Computed values

transition-state theory on HSE06-D3(BJ)//r²SCAN+rVV10 predicts that (ethylcyclopentadienyl)(pyrrolyl)ruthenium adsorbed on a-Al2O3 with a surface OH coverage of 7.2 per nm² (lateral cell area 1.11 nm², under 10 Pa of gas) (remark: not checked against measurements; one patch of a glass that a learned potential made; the slab has a lower form) has a log10 of the equilibrium fractional coverage by the intact molecule, ignoring reactions (250 °C) of 0.0.
transition-state theory on r²SCAN+rVV10 predicts that (diisopropylamino)silane adsorbed on a full inhibitor layer of butanethiol (bound by BuSH → C4H9S* + ½ H2; 6.1 per nm²), less one molecule per cell, on bare copper(111) (lateral cell area 1.48 nm², under 10 Pa of gas) (remark: not checked against measurements; with estimated vibrations) has a log10 of the equilibrium fractional coverage by the intact molecule, ignoring reactions (250 °C) of -9.3.
transition-state theory on r²SCAN+rVV10 gives tetrakis(tert-butoxo)hafnium adsorbed on a full inhibitor layer of trimethoxy(propyl)silane (bound by Si(nPr)(OMe)3 → SiC6H15O3* + ½ H2; 1.9 per nm²) on bare ruthenium(0001) (lateral cell area 1.57 nm², under 10 Pa of gas) (remark: not checked against measurements; with estimated vibrations) a log10 of the equilibrium fractional coverage by the intact molecule, ignoring reactions (250 °C) of -8.1.
transition-state theory on r²SCAN+rVV10 predicts that RuO4 adsorbed on a full inhibitor layer of pivalic acid (bound by tBuCOOH → C5H9O2* + ½ H2; 3.9 per nm²), less one molecule per cell, on bare TiN(100) surface (lateral cell area 1.78 nm², under 10 Pa of gas) (remark: not checked against measurements; its electronic state is in doubt; with estimated vibrations) has a log10 of the equilibrium fractional coverage by the intact molecule, ignoring reactions (250 °C) of 0.0.
transition-state theory on HSE06-D3(BJ)//r²SCAN+rVV10 gives MoCl5 adsorbed on a full inhibitor layer of butanethiol (bound by BuSH + OH* → C4H9S* + H2O; 3.1 per nm²) on a-Ta2O5 with a surface OH coverage of 4.7 per nm² (lateral cell area 1.27 nm², under 10 Pa of gas) (remark: not checked against measurements; one patch of a glass that a learned potential made; other bonds change too; the slab has a lower form; with estimated vibrations) a log10 of the equilibrium fractional coverage by the intact molecule, ignoring reactions (400 °C) of -2.7.
transition-state theory on rev-vdW-DF2//r²SCAN+rVV10 gives H2 adsorbed on a full inhibitor layer of acetic acid (bound by AcOH + OH* → C2H3O2* + H2O; 6.7 per nm²) on a-HfO2 with a surface OH coverage of 6.7 per nm² (lateral cell area 1.19 nm², under 10 Pa of gas) (remark: r2SCAN+rVV10 missed its lab check on layers' densities and losses; one patch of a glass that a learned potential made) a log10 of the equilibrium fractional coverage by the intact molecule, ignoring reactions (250 °C) of -7.2.
transition-state theory on optB88-vdW//r²SCAN+rVV10 predicts that tricarbonyl(cycloheptatriene)molybdenum adsorbed on a full inhibitor layer of trimethoxy(propyl)silane (bound by Si(nPr)(OMe)3 → SiC5H13O2* + CH2O* + ½ H2; 2.0 per nm²) on bare molybdenum(110) (lateral cell area 1.54 nm², under 10 Pa of gas) (remark: not checked against measurements; it binds more strongly between the inhibitors; with estimated vibrations) has a log10 of the equilibrium fractional coverage by the intact molecule, ignoring reactions (250 °C) of -5.9.
transition-state theory on r²SCAN+rVV10 gives tetrakis(dimethylamido)hafnium adsorbed on a full inhibitor layer of HCOOH (bound by HCOOH → CHO2* + ½ H2; 7.4 per nm²) on bare tungsten(110) (lateral cell area 1.48 nm², under 10 Pa of gas) (remark: not checked against measurements; with estimated vibrations) a log10 of the equilibrium fractional coverage by the intact molecule, ignoring reactions (250 °C) of -7.1.
transition-state theory on optB88-vdW//r²SCAN+rVV10 predicts that butanethiol adsorbed on SiO2 (amorphous, dried, strained exposed Si, 1.4 free OH/nm²) (lateral cell area 1.45 nm², under 10 Pa of gas) (remark: not checked against measurements; one patch of a glass that a learned potential made; the slab has a lower form) has a log10 of the equilibrium fractional coverage by the intact molecule, ignoring reactions (250 °C) of -2.0.
transition-state theory on ωB97M-V//r²SCAN+rVV10 gives tetrakis(dimethylamido)titanium adsorbed on a-TiO2 with a surface OH coverage of 4.1 per nm² (lateral cell area 1.46 nm², under 10 Pa of gas) (remark: not checked against measurements; one patch of a glass that a learned potential made) a log10 of the equilibrium fractional coverage by the intact molecule, ignoring reactions (250 °C) of -3.1.
transition-state theory on ωB97M-V//r²SCAN+rVV10 gives bis(ethylcyclopentadienyl)ruthenium adsorbed on a full inhibitor layer of butylphosphonic acid (bound by BuPO3H2 + OH* → PC4H10O3* + H2O; 4.5 per nm²), less one molecule per cell, on hydroxylated monoclinic ZrO2(-111), with 4.5 bridging OH per nm² (1.33 nm² cell, gas at 10 Pa) (remark: not checked against measurements; the reference layer relaxed to a lower form; with estimated vibrations) a log10 of the equilibrium fractional coverage by the intact molecule, ignoring reactions (250 °C) of -4.4.
transition-state theory on optB88-vdW//r²SCAN+rVV10 gives bis(ethylbenzene)molybdenum adsorbed on a full inhibitor layer of acetylacetone (enol) (bound by Hacac + NH2* → C5H7O2* + NH3; 3.4 per nm²), less one molecule per cell, on amorphous Si3N4 with 4.3 NH2 and 4.3 NH per nm² (1.16 nm² cell, gas at 10 Pa) (remark: not checked against measurements; crowded by its periodic images; one patch of a glass that a learned potential made; the slab has a lower form; with estimated vibrations) a log10 of the equilibrium fractional coverage by the intact molecule, ignoring reactions (250 °C) of -3.1.
transition-state theory on optB88-vdW//r²SCAN+rVV10 gives (dimethylamino)trimethylsilane adsorbed on AlN(0001), with NH2 on three in four of the top Al atoms and NH3 on the rest (1.00 nm² cell, gas at 10 Pa) (remark: not checked against measurements; the polar slab has an unscreened field) a log10 of the equilibrium fractional coverage by the intact molecule, ignoring reactions (250 °C) of -6.8.
transition-state theory on r²SCAN+rVV10 predicts that bis(ethylcyclopentadienyl)ruthenium adsorbed on a full inhibitor layer of aniline (bound by aniline → C6H6N* + ½ H2; 3.4 per nm²), less one molecule per cell, on bare WC(0001), ending in W (lateral cell area 0.88 nm², under 10 Pa of gas) (remark: not checked against measurements; crowded by its periodic images; with estimated vibrations) has a log10 of the equilibrium fractional coverage by the intact molecule, ignoring reactions (250 °C) of -2.6.